Computed values

r2SCAN+rVV10 run on ordered In₀.₇₅Ga₀.₂₅Sb (space group P4̄3m, #215), (210) facet, outermost layer half a plane of InGa, subsurface Sb finished: filled surface states above valence top = 0.21 eV, tensile surface stress averaged over directions = 0.9 N/m
DFT-r2SCAN run on zinc germanium dinitride (space group P2₁/c, #14), (210) facet, outermost layer N, subsurface GeN (out of ZnGeN₂), Zn (out of ZnGe), Ge (out of ZnGe), ZnN (out of ZnGeN₂) and N finished: filled surface states above valence top = 1.09 eV, tensile surface stress averaged over directions = -0.6 N/m
DFT-r2SCAN run on Ba₆Mg₇F₂₆ (barium magnesium fluoride) (space group Immm, #71), (123) facet, outermost layer F, subsurface 2 F, F, 2 F, MgF₅, Mg and Ba₃Mg₂F₂ finished: filled surface states above valence top = 0.32 eV, empty surface states below conduction bottom = 0.66 eV, tensile surface stress averaged over directions = 0.7 N/m
r2SCAN+U run on La2CoFeO6 (space group R-3), (11-20) surface, ending in 2 O over O finished: filled surface states above valence top = 0.15 eV, tensile surface stress averaged over directions = 1.3 N/m
DFT-r2SCAN run on cubic scandium(III) fluoride, (110) facet, outermost layer half a plane of F, subsurface ScF finished: filled surface states above valence top = 1.14 eV, tensile surface stress averaged over directions = -0.7 N/m
r2SCAN+rVV10 run on PbCl2-type barium chlorobromide (space group Pnma, #62), (101) facet, outermost layer Br, subsurface Ba finished: filled surface states above valence top = 0.75 eV, tensile surface stress averaged over directions = 0.5 N/m
DFT-r2SCAN run on strontium metagermanate (space group P1̄, #2), (010) facet, outermost layer 3 O, subsurface 2 Sr finished: filled surface states above valence top = 0.14 eV, tensile surface stress averaged over directions = 0.0 N/m
DFT-r2SCAN run on LiTbO2 (space group Pnma), (100) surface, ending in O over Li (remark: 4f levels left out) finished: filled surface states above valence top = 0.46 eV, empty surface states below conduction bottom = 0.89 eV, tensile surface stress averaged over directions = -1.4 N/m
DFT-r2SCAN run on Ba₇Nb(BO₃)₆ (space group R3̄, #148), (32̄1̄2) facet, outermost layer O, subsurface 2 O finished: filled surface states above valence top = 0.41 eV, empty surface states below conduction bottom = 0.11 eV, tensile surface stress averaged over directions = 0.0 N/m
r2SCAN+rVV10 run on C₁₈H₁₆CdN₁₄O₂ (space group P1̄, #2), (21̄0) facet, outermost layer H, subsurface H₃N finished: filled surface states above valence top = 0.24 eV, tensile surface stress averaged over directions = 0.5 N/m
DFT-r2SCAN run on SrAs₂O₆ (space group P3̄1m, #162), (101̄0) facet, outermost layer half a plane of SrO₂, subsurface As finished: filled surface states above valence top = 0.62 eV, tensile surface stress averaged over directions = 0.2 N/m
DFT-r2SCAN run on sodium trithiophosphate (space group Cmc2₁, #36), (100) facet, outermost layer Na, subsurface S finished: filled surface states above valence top = 0.19 eV, tensile surface stress averaged over directions = 0.2 N/m
DFT-r2SCAN run on Ba₅Ir₂O₁₀ (barium iridium oxide) (space group C222₁, #20), (010) facet, outermost layer Ba (out of Ba₃Ir₂), subsurface O, 4 O, Ba₂Ir₂ (out of Ba₃Ir₂) and 2 O finished: filled surface states above valence top = 0.14 eV, tensile surface stress averaged over directions = 0.3 N/m
DFT-r2SCAN run on NaLa2IrO6 (space group P21/c), (010) surface, ending in O over O and La finished: filled surface states above valence top = 0.11 eV, tensile surface stress averaged over directions = -0.2 N/m
DFT-r2SCAN run on half-Heusler TiCoAs (space group F-43m), (110) surface, ending in TiCoAs over TiCoAs finished: filled surface states above valence top = 0.40 eV, empty surface states below conduction bottom = 0.85 eV, tensile surface stress averaged over directions = 1.4 N/m
r2SCAN+U run on LiMnVF₆ (lithium manganese vanadium fluoride) (space group P4₂nm, #102), (110) facet, outermost layer F, subsurface 2 F finished: filled surface states above valence top = 0.84 eV, tensile surface stress averaged over directions = 0.4 N/m